First-principles data

germanium, N_Ge-Va_Ge complex, C_3v configuration in the -3 charge state, lattice constants fixed at measured values / DFT (r2SCAN) / mean bond length d_N–Ge from the defect N to its 3 nearest Ge atoms (64-atom host supercell, 1×1×1 k-mesh): 1.964 Å / net spin magnetic moment: 0 μ_B
hydroxylated (1̄11) face of monoclinic-phase HfO₂ with singly coordinated OH at 2.3 nm⁻² and bridging OH at 2.3 nm⁻², band of the bend of OH bonded to Hf (one mode per cell) at the reacting site before the step O-H* + MoF6 → O-MoF5* + HF, in-plane cell area of 1.3 nm² / r2SCAN+rVV10 (remark: such values missed their lab check in r2SCAN+rVV10; other bonds also changed, which the equation doesn't show) / harmonic frequency: 692 cm⁻¹
MoH2Cp2 adsorbed on Mo(321) precovered with 6.6 CO per nm², in-plane cell area 1.67 nm² / optB88-vdW//rev-vdW-DF2 (remark: the same calculation in rev-vdW-DF2 missed its lab check on clean surfaces; an adsorbate's ring lies on the surface, and has nearly left its metal) / adsorption energy (negative values indicate binding): -3.50 eV
AlN(101̄0) with all top-layer Al and N atoms singly terminated by OH and H, respectively, etch step *Al + *NH + HF(g) + HF(g) → *Al-F + *NH-H + HF(g) (HF splitting its H-F bond over Al and NH, with a second HF as the proton's relay), simulation cell of 0.93 nm² / HSE06-D3(BJ)//r2SCAN+rVV10 (remark: not checked against measurements; a higher saddle may lie on the way; other bonds change too; the saddle covers only a later part of the step; the saddle covers only part of the step; the surface is metastable, as it has a lower form) / activation energy of the reverse reaction starting from the adsorbed products: 0.02 eV
AsH₃ on hydroxylated wurtzite ZnO(0001) (5.6 bridging OH/nm²), molecularly adsorbed at 0.92 per nm² / RPBE-D3//r2SCAN+rVV10 (remark: not checked against measurements; the slab has an unscreened polarization field) / E_ads (negative for stable adsorption): -0.43 eV
low quartz (silica), Ga_Si-N_O complex, charge-state-specific ground-state geometry / DD-r2SCAN (remark: not checked against measurements) / relaxation volume for q = -1, E_F at the VBM: 12.9 Å3 / relaxation volume in charge state -1 with the Fermi level at the conduction band minimum: -7.8 Å3
pentatitanium trisilicide in P6₃/mcm, S bound to the Ti vacancy, lowest-energy Ti site, S coordinated by 5 Ti / DFT (r2SCAN) (remark: not checked against measurements; includes the vacancy's move to another kind of site; a site further from the vacancy may bind it more) / ZPE-uncorrected E_bind(S_i–vacancy) with attraction taken as positive: -0.51 eV / vacancy trapping energy of interstitial sulfur with zero-point correction (positive when trapping is favorable): -0.51 eV
gallium nitride, Li_Ga-Hᵢ complex, charge +1, spin 1, about Cs symmetry, nucleus: Ga with 4 N at 1.91 to 1.99 Å and 1 Li at 2.59 Å, 1.99 Å from the atom with the most spin, mean of 2 alike / PBEsol on HSE06 geometries (remark: the isotropic part lacks core polarization) / Fermi contact term for ⁶⁹Ga: -31.0 MHz / b(⁶⁹Ga) (axial hf term, A∥ = a + 2b): 0.50 MHz
corundum (alumina), Mg_Al-Cuᵢ complex, charge -1, spin 1/2, about C3 symmetry, nucleus: Cu with 2 Al at 2.12 to 2.35 Å and 6 O at 2.14 to 2.18 Å, part of the defect, 2.12 Å from the atom with the most spin / hybrid DFT (HSE06) (remark: transition-metal guests' couplings missed their lab check; this charge is never the stable one) / Fermi contact contribution to the ⁶³Cu hyperfine coupling: 2248 MHz / dipolar ⁶³Cu hyperfine coupling A_dip (A∥ = A_iso + 2A_dip): 79.4 MHz
zinc-blende InP in F-43m, C on P's site next to P on In's site, charge +1, C3v symmetry, local vibrational mode: the 2nd highest of 8 found about its light atoms, 2-fold degenerate / DFT (r2SCAN) (remark: further local modes may be missing) / harmonic isotope shift ν(¹³C) − ν(¹²C) for substitution of the defect C atom: -14.4 cm⁻¹
(2×1)-reconstructed Si(100) carrying one F on every dimer atom, etch step F(g) → F (on its neighbour Si), with the surface's Si-Si parted (the first reaction of F• near the C-Si back bond of (*Si)2CF2; once the site has reacted with 1 F2; C in place of the reacting Si atom), surface area of 1.18 nm² per cell / RPBE//r2SCAN+rVV10 (remark: not checked against measurements; the path was followed in a higher electronic state) / energy of the product relative to the separated reactants: -2.94 eV
Pd adatom on Rh(111), not reacted with the substrate / DFT-PBEsol (remark: the same calculation in r2SCAN+rVV10 missed its lab check) / energy released on adsorbing a free atom from vacuum (positive if exothermic): 3.72 eV
β-silicon nitride in P6₃/m, Taᵢ, overall spin moment 1 μB when the defect charge is 0, 0 μB when it is -1, metastable arrangement when it is -1 / DFT (r2SCAN) (remark: one charge is never the lowest (negative U)) / mass-weighted displacement ΔQ between charge states 0 and -1: 0.75 amu^½ Å / max. atomic displacement, 0/-1: 0.05 Å
amorphous oxide with a metal composition of In:Ga:Zn = 2:1:3, O atom (bonded to 1 In and 3 Zn; 2.68 Å from the defect) at an O vacancy with one H 2.2 Å away (charge -1; as H on metal; the missing O was bonded to 1 Ga and 2 Zn; the metals nearest to the vacant site are In at 1.6 Å, In at 1.8 Å, Ga at 2.5 Å, Zn at 2.6 Å and Zn at 3.2 Å) / DFT (r2SCAN) (remark: such values missed their lab check; a learned potential made the glass; the structure isn't a minimum in HSE06; metals trap two of the electrons, and in HSE06 such forms are almost never as stable as charge +1; includes a lasting rearrangement of the glass; the sign means little, as η is near 1) / oxygen-17 quadrupolar coupling C_Q: 2.07 MHz / asymmetry η_Q of the quadrupole coupling tensor: 0.92
amorphous Ga-Zn mixed oxide with a molar Ga-to-Zn ratio of 1:2, O atom (bonded to 4 Zn; 3.10 Å from the defect) at an O vacancy holding one H (charge -1; as H on metal; the missing O was bonded to 4 Zn; nearest metals Zn at 1.7 Å, Zn at 2.0 Å, Zn at 2.3 Å, Zn at 2.7 Å and Zn at 3.3 Å) / DFT (r2SCAN) (remark: not checked against measurements; a learned potential made the glass; it may ionize in a larger cell; metals trap two of the electrons, and in HSE06 such forms are almost never as stable as charge +1; includes a lasting rearrangement of the glass; without the cell's charged background, about 0.2 eV higher per unit of positive charge; with the core hole its sign may differ) / ΔE_B(O 1s, initial state) with respect to the pristine-film O average: 0.30 eV / O 1s binding energy shift in the initial-state approximation, relative to the same atom without the defect: 0.08 eV
bare (010) β-Ga₂O₃, O atom (bonded to H and C, and to Ga of the surface; donating an H bond to O) of intact adsorbed hexafluoroacetylacetone (enol), areal coverage of 0.73 per square nanometer / HSE06 ΔSCF on r2SCAN+rVV10 geometries (remark: its lab check passed, but had no case like this; the surface is metastable, as it has a lower form; at best metastable, as a reacted form is lower; a bond of the surface opens) / O 1s binding energy (referenced to the vacuum level of the adsorbate-free surface, calibrated to one measured line): 539.52 eV / binding energy offset of the oxygen 1s photoemission peak from the substrate's own peak: 3.23 eV
Ti at the Σ5 [001] symmetric tilt grain boundary with (210) boundary plane in fcc Al, replacing Al, 2.8 solute atoms per nm² / DFT (r2SCAN) / minimum Ti-Al distance: 2.70 Å / segregation-induced normal expansion of the grain boundary, relative to the undecorated boundary: -0.05 Å
clean Pd(111), Xe atom (bonded to Pd of the surface) of reacted XeF2 (split into Xe (on Pd) and 2 × F (on Pd)), areal coverage of 0.95 per square nanometer / PBEsol ΔSCF on r2SCAN+rVV10 geometries (remark: not checked against measurements; other products may be lower) / Xe 3d5/2 BE shift from Xe with 2 bonded F neighbors in XeF₂ vapor (WF of the adsorbate-free surface added): -4.61 eV
PH₃ on the hydrogen-terminated diamond (111) surface (one H per top-layer C atom), molecularly adsorbed at 1.14 per nm² / HSE06-D3//r2SCAN+rVV10 (remark: not checked against measurements) / E_ads (negative for stable adsorption): -0.20 eV
bilayer of GaSe-type GaInTe2 (Te-In-Ga-Te from the bottom) on GaSe-type GaInTe2 (Te-Ga-In-Te from the bottom) sliding from AbbA BccB to AbbA CaaC stacking, anion positions in capital letters, lowest atomic plane first / DFT (LDA) (remark: not checked against measurements) / lattice parameter fixed to that of the isolated monolayer: 4.118 Å / change in the electrostatic potential step (top vacuum minus bottom vacuum): 86.7 mV / switchable 2D polarization (half the absolute change in out-of-plane dipole moment per unit area): 0.384 pC/m / interlayer sliding barrier: 23.83 meV per unit cell / E_barrier/A for interlayer sliding: 1.622 meV Å⁻² / interlayer shear strength: 352 MPa
Ge-Ge bond oxidation of GeH(GeH₃)₂-GeH₃ (germanium cluster model) by H₂O₂ with F⁻ in aqueous solution, +3 explicit H2O, [preassociated etchant] = 1 M, one-step oxidation / ωB97M-V/SMD//B3LYP-D4 (remark: this method missed its lab check) / electronic energy of the reactant complex relative to the isolated reactants: -28.8 kJ/mol / electronic energy of the transition state relative to the separated reactants (2 Ge-O bonds form, Ge-Ge breaks, O-O breaks and H transfer): 113.7 kJ/mol / ΔE_elec of the product complex vs. separated reactants: -370.8 kJ/mol
amorphous In-Zn mixed oxide with a molar In-to-Zn ratio of 1:2, O atom (bonded to 2 In and 2 Zn; 3.38 Å from the defect) at an O vacancy holding one H (charge +1; as H on metal; the missing O was bonded to 3 Zn; nearest metals Zn at 1.7 Å, Zn at 1.8 Å, Zn at 2.7 Å, Zn at 2.9 Å and Zn at 3.2 Å) / DFT (r2SCAN) (remark: such values missed their lab check; a learned potential made the glass) / oxygen-17 quadrupolar coupling C_Q: -2.56 MHz / asymmetry η_Q of the quadrupole coupling tensor: 0.64
NH₃* → NH₂* + H*, Ru(101̄5), 1.2 chd nm⁻² precoverage, 1.69 nm² cell, chd: 1,3-cyclohexadiene / harmonic transition-state theory on optB88-vdW//rev-vdW-DF2 (remark: the same calculation in rev-vdW-DF2 missed its lab check on clean surfaces' barriers; any barrier to entering the layer is left out) / log10 γ (reaction probability per gas-phase collision with the surface, no blocking by the layer, 300 °C): -1.7
single Mo adatom on Ta(110) with 0.25 ML Si substituted into the top layer / RPBE (remark: not checked against measurements; a lower route may have been missed; the adatom is metastable, as it's lower once it enters or rearranges the surface; it may sink or react before it hops; probably depends on the cell's size; the added element's arrangement is assumed) / E_a for hopping along the fast-diffusion direction: 1.574 eV
MgZnO2 in Pmc21, interstitial K, an ordered alloy, with the pure elements as reservoirs / r2SCAN with HSE06 band edges (remark: a lower state may be missing; not checked against measurements) / defect formation energy at mid-gap: 2.19 eV / defect charge state q (E_F at midgap): 1 e
Ga substituting for As near the interface of Al₂O₃ with the cation-terminated In₀.₅Ga₀.₅As(001) surface, in In₀.₅Ga₀.₅As, 7.9 Å from Al₂O₃/In₀.₅Ga₀.₅As interface 2, lower cation-terminated In₀.₅Ga₀.₅As(001) face, site coordinated by 2 Ga and 2 In / hybrid DFT (HSE06) (remark: one site in one model) / total spin magnetic moment (q = +2): 0.00 μ_B / shortest bond length of the Ga atom, to Ga, charge state +2: 2.432 Å / IAO partial charge on Ga (charge state +2): 0.03 e
Ti₃AlC(001)/m-HfO₂(001)/Ti₃AlC(001) stack, Ti atom (bonded to 1 O at 2.03 Å, 1 H at 2.06 Å, 1 C at 2.13 Å and 3 Al at 2.71 to 3.05 Å; bonded to the added H; in the electrode's outer plane) at interstitial H (1.8 Å into the monoclinic HfO2(001) from the electrode's outer plane) in a stack / LAK ΔSCF on r2SCAN geometries (remark: atoms' shifts narrowly missed their lab check; one small model of the interface; the stack's own moments are left out) / Fermi-level-referenced Ti 2p3/2 binding energy (calibrated with one measured line): 454.52 eV / Ti 2p CLS vs. the average BE in the defect-free electrode interior: 0.41 eV
TiRu in Pm3̄m, Sn diffusion via vacancies, substitutional on the Ru site, paired with a Ru vacancy, chemical potentials limited by the elemental phases or spontaneous vacancy formation, competing compounds neglected / DFT (r2SCAN) (remark: this method missed its lab check; a structure wasn't relaxed in its final electronic state; an upper bound; diffusion in real samples may be far faster) / Q with thermal equilibrium vacancies (Ru-rich limit): 7.01 eV / Q with thermal equilibrium vacancies (Ti-rich limit): 5.31 eV
gaseous S(NHMe)(NEtMe), name: (ethylmethylamido)(methylamido)sulfur / binary-encounter-Bethe (BEB) theory on G0W0 levels//ωB97X-D3(BJ) (remark: this method missed its lab check) / peak electron-impact total ionization cross section (TICS): 21.0 Å²
amorphous oxide with a metal composition of In:Ga:Zn = 2:3:1, Zn atom (bonded to 4 O; to 5 O without the defect; 2.21 Å from the defect) at an O vacancy (charge 0; the missing O was bonded to 2 Ga and 1 Zn; nearest metals Ga at 0.9 Å, Ga at 2.0 Å, Zn at 2.2 Å, Zn at 2.9 Å and Ga at 3.2 Å) / DFT (r2SCAN) (remark: such values missed their lab check; a learned potential made the glass; includes a lasting rearrangement of the glass) / nuclear quadrupole coupling constant C_Q of ⁶⁷Zn: 11.2 MHz / asymmetry η_Q of the quadrupole coupling tensor: 0.27
amorphous In-Ga mixed oxide with a molar In-to-Ga ratio of 2:1, O atom (bonded to 1 In and 2 Ga; 2.59 Å from the defect) at interstitial H (charge -1; as H on metal; nearest metals Ga at 1.8 Å, In at 1.9 Å, Ga at 2.5 Å, Ga at 2.9 Å and Ga at 3.1 Å) / DFT (r2SCAN) (remark: such values missed their lab check; a learned potential made the glass; usually not the lowest form at this charge) / oxygen-17 quadrupolar coupling C_Q: 6.45 MHz / asymmetry η_Q of the quadrupole coupling tensor: 0.06
zinc blende ZnO with Zr on 4.17% of the cation sites and compensating vacancies on 4.17% of the cation sites, stress-free, one quasi-random Zn44Zr2O48 cell / r2SCAN+rVV10 / Bader charge of Zr (average): 2.58 e / Bader charge of Zn (average): 1.28 e / Bader charge of O (average): -1.28 e